Calculated properties

We ran LAK with a full core hole on r2SCAN geometries on an O atom (neighbours Ga at 1.84 Å (which has 4 O), Ga at 1.87 Å (4 O), Ga at 2.13 Å (6 O)) in amorphous In-Ga-Zn-O (In:Ga:Zn = 1:4:1) (pristine structure from quench run 8, 1 eV line broadening, absolute energy scale set by the measured peak of ZnO) (remark: such values missed their lab check; a learned potential made the glass) and found that its rising-edge energy at 0.25 Mb in the O K-edge absorption spectrum is 532.28 eV, its center of mass of the O K-edge XAS spectrum between 528 and 548 eV is 538.69 eV, its O K-edge NEXAFS peak position (1st of 4) is 534.2 eV, its absorption peak position E_peak at the O K edge (peak 2 of 4) is 536.9 eV, its energy of the 3rd of 4 absorption maxima at the oxygen K edge is 541.2 eV and its O K-edge XANES peak energy (peak 4 of 4) is 544.9 eV.
We ran r2SCAN with a full core hole on an O atom (of a hydroxyl; neighbours Ga at 1.85 Å (which has 4 O), Ga at 1.87 Å (4 O); H at 1.053 Å; 1.05 Å from the defect) at interstitial H (charge +1; as a hydroxyl; nearest metals Ga at 2.2 Å, Ga at 2.4 Å, Ga at 2.6 Å, Ga at 3.1 Å and Zn at 3.3 Å) in amorphous gallium zinc oxide with an atomic Ga:Zn ratio of 2:1 (1 eV broadening, energies calibrated against the measured ZnO peak) (remark: such values missed their lab check; a learned potential made the glass) and found that its rising-edge energy at 0.25 Mb in the O K-edge absorption spectrum is 533.86 eV, its center of mass of the O K-edge XAS spectrum between 528 and 548 eV is 539.89 eV, its O K-edge NEXAFS peak position (1st of 2) is 536.6 eV and its absorption peak position E_peak at the O K edge (peak 2 of 2) is 540.1 eV.
We ran r2SCAN with half a core hole on an O atom (neighbours Ga at 1.85 Å (which has 4 O), Ga at 1.91 Å (5 O), Ga at 1.95 Å (5 O)) in amorphous gallium zinc oxide with an atomic Ga:Zn ratio of 5:1 (pristine structure from quench run 5, 1 eV line broadening, absolute energy scale set by the measured peak of ZnO) (remark: such values missed their lab check; a learned potential made the glass) and found that its rising-edge energy at 0.25 Mb in the O K-edge absorption spectrum is 532.93 eV, its center of mass of the O K-edge XAS spectrum between 528 and 548 eV is 539.43 eV, its O K-edge NEXAFS peak position (1st of 3) is 535.3 eV, its absorption peak position E_peak at the O K edge (peak 2 of 3) is 542.6 eV and its energy of the 3rd of 3 absorption maxima at the oxygen K edge is 544.6 eV.
We ran LAK with a full core hole on r2SCAN geometries on an O atom (neighbours Ga at 1.84 Å (which has 4 O), Zn at 1.90 Å (4 O), Zn at 1.92 Å (5 O)) in amorphous gallium zinc oxide with an atomic Ga:Zn ratio of 1:1 (pristine structure from quench run 4, 1 eV line broadening, absolute energy scale set by the measured peak of ZnO) (remark: such values missed their lab check; a learned potential made the glass) and found that its rising-edge energy at 0.25 Mb in the O K-edge absorption spectrum is 532.36 eV, its center of mass of the O K-edge XAS spectrum between 528 and 548 eV is 538.55 eV, its O K-edge NEXAFS peak position (1st of 3) is 534.3 eV, its absorption peak position E_peak at the O K edge (peak 2 of 3) is 536.1 eV and its energy of the 3rd of 3 absorption maxima at the oxygen K edge is 540.6 eV.
We ran r2SCAN with a full core hole on an O atom (neighbours Ga at 1.81 Å (which has 4 O), Zn at 1.93 Å (4 O), Zn at 1.93 Å (4 O)) in amorphous InGaZnO4 with a low mass density of 5.53 g cm⁻³ (pristine structure from quench run 8, 1 eV line broadening, absolute energy scale set by the measured peak of ZnO) (remark: such values missed their lab check; a learned potential made the glass) and found that its rising-edge energy at 0.25 Mb in the O K-edge absorption spectrum is 532.24 eV, its center of mass of the O K-edge XAS spectrum between 528 and 548 eV is 538.46 eV and its energy position E_max of the only O K-edge XAS maximum is 537.3 eV.
When an O atom (neighbours Ga at 1.85 Å (which has 4 O), Zn at 1.97 Å (4 O), Zn at 2.10 Å (4 O), In at 2.24 Å (6 O); 3.59 Å from the defect) at an O vacancy (charge 0; the missing O was bonded to 2 In and 2 Zn; nearest metals In at 1.8 Å, In at 1.9 Å, Zn at 2.0 Å, Zn at 2.6 Å and Ga at 3.7 Å) in amorphous In-Ga-Zn-O (In:Ga:Zn = 5:1:6) (1 eV broadening, energies calibrated against the measured ZnO peak) is calculated with LAK with a full core hole on r2SCAN geometries (remark: such values missed their lab check; a learned potential made the glass), the rising-edge energy at 0.25 Mb in the O K-edge absorption spectrum is 532.46 eV, the center of mass of the O K-edge XAS spectrum between 528 and 548 eV is 538.56 eV, the O K-edge NEXAFS peak position (1st of 2) is 535.7 eV and the absorption peak position E_peak at the O K edge (peak 2 of 2) is 537.8 eV.
When an O atom (neighbours In at 2.14 Å (which has 6 O), In at 2.18 Å (6 O), In at 2.24 Å (5 O), In at 2.40 Å (5 O)) in amorphous In-Ga-Zn-O (In:Ga:Zn = 4:1:1) (no defects, quench no. 7, restructured to lower energy, spectral broadening 1 eV, energy calibration based on the experimental peak position of ZnO) is calculated with r2SCAN with a full core hole (remark: such values missed their lab check; a learned potential made the glass), the rising-edge energy at 0.25 Mb in the O K-edge absorption spectrum is 531.48 eV, the center of mass of the O K-edge XAS spectrum between 528 and 548 eV is 537.97 eV, the O K-edge NEXAFS peak position (1st of 3) is 533.4 eV, the absorption peak position E_peak at the O K edge (peak 2 of 3) is 536.5 eV and the energy of the 3rd of 3 absorption maxima at the oxygen K edge is 538.7 eV.
We ran LAK with a full core hole on r2SCAN geometries on an O atom (of a hydroxyl; neighbours In at 2.21 Å (which has 5 O), In at 2.26 Å (6 O), In at 2.37 Å (6 O); H at 0.966 Å; 0.97 Å from the defect) at interstitial H (charge +1; as a hydroxyl; nearest metals Ga at 2.7 Å, In at 2.8 Å, In at 2.8 Å, In at 2.8 Å and Zn at 2.9 Å) in amorphous In-Ga-Zn-O (In:Ga:Zn = 3:1:2) (1 eV broadening, energies calibrated against the measured ZnO peak) (remark: such values missed their lab check; a learned potential made the glass; includes a lasting rearrangement of the glass) and found that its rising-edge energy at 0.25 Mb in the O K-edge absorption spectrum is 532.97 eV, its center of mass of the O K-edge XAS spectrum between 528 and 548 eV is 539.13 eV, its O K-edge NEXAFS peak position (1st of 3) is 534.9 eV, its absorption peak position E_peak at the O K edge (peak 2 of 3) is 541.0 eV and its energy of the 3rd of 3 absorption maxima at the oxygen K edge is 544.1 eV.
When an O atom (neighbours Zn at 2.04 Å (which has 4 O), In at 2.11 Å (5 O), In at 2.19 Å (5 O), In at 2.33 Å (6 O)) in amorphous indium zinc oxide with an atomic In:Zn ratio of 1:2 (pristine structure from quench run 2, 1 eV line broadening, absolute energy scale set by the measured peak of ZnO) is calculated with LAK with a full core hole on r2SCAN geometries (remark: such values missed their lab check; a learned potential made the glass), the rising-edge energy at 0.25 Mb in the O K-edge absorption spectrum is 531.57 eV, the center of mass of the O K-edge XAS spectrum between 528 and 548 eV is 538.13 eV, the O K-edge NEXAFS peak position (1st of 2) is 533.3 eV and the absorption peak position E_peak at the O K edge (peak 2 of 2) is 537.6 eV.
When an O atom (neighbours Ga at 1.91 Å (which has 4 O), Ga at 1.95 Å (4 O), In at 2.15 Å (5 O); 1.7 Å from the defect) at an O vacancy (charge +2; the missing O was bonded to 1 In and 2 Ga; nearest metals Ga at 1.8 Å, In at 2.1 Å, Ga at 2.6 Å, Ga at 3.2 Å and In at 3.3 Å) in amorphous indium gallium oxide with an atomic In:Ga ratio of 1:2 (1 eV broadening, energies calibrated against the measured ZnO peak) is calculated with LAK with a full core hole on r2SCAN geometries (remark: such values missed their lab check; a learned potential made the glass; includes a lasting rearrangement of the glass), the rising-edge energy at 0.25 Mb in the O K-edge absorption spectrum is 532.03 eV, the center of mass of the O K-edge XAS spectrum between 528 and 548 eV is 538.40 eV, the O K-edge NEXAFS peak position (1st of 3) is 533.2 eV, the absorption peak position E_peak at the O K edge (peak 2 of 3) is 537.0 eV and the energy of the 3rd of 3 absorption maxima at the oxygen K edge is 543.2 eV.
When an O atom (neighbours Ga at 1.88 Å (which has 4 O), Zn at 1.94 Å (4 O), Zn at 2.03 Å (5 O), In at 2.26 Å (5 O)) in amorphous In-Ga-Zn-O (In:Ga:Zn = 1:1:2) (pristine structure from quench run 6, 1 eV line broadening, absolute energy scale set by the measured peak of ZnO) is calculated with r2SCAN with half a core hole (remark: such values missed their lab check; a learned potential made the glass), the rising-edge energy at 0.25 Mb in the O K-edge absorption spectrum is 532.02 eV, the center of mass of the O K-edge XAS spectrum between 528 and 548 eV is 539.13 eV, the O K-edge NEXAFS peak position (1st of 4) is 535.1 eV, the absorption peak position E_peak at the O K edge (peak 2 of 4) is 536.6 eV, the energy of the 3rd of 4 absorption maxima at the oxygen K edge is 538.5 eV and the O K-edge XANES peak energy (peak 4 of 4) is 542.6 eV.
We ran r2SCAN with a full core hole on an O atom (neighbours Ga at 1.86 Å (which has 4 O), In at 2.11 Å (5 O), In at 2.29 Å (6 O), In at 2.39 Å (7 O)) in amorphous indium gallium oxide with an atomic In:Ga ratio of 2:1 (pristine structure from quench run 8, 1 eV line broadening, absolute energy scale set by the measured peak of ZnO) (remark: such values missed their lab check; a learned potential made the glass) and found that its rising-edge energy at 0.25 Mb in the O K-edge absorption spectrum is 531.84 eV, its center of mass of the O K-edge XAS spectrum between 528 and 548 eV is 538.87 eV, its O K-edge NEXAFS peak position (1st of 4) is 533.6 eV, its absorption peak position E_peak at the O K edge (peak 2 of 4) is 536.4 eV, its energy of the 3rd of 4 absorption maxima at the oxygen K edge is 539.8 eV and its O K-edge XANES peak energy (peak 4 of 4) is 546.2 eV.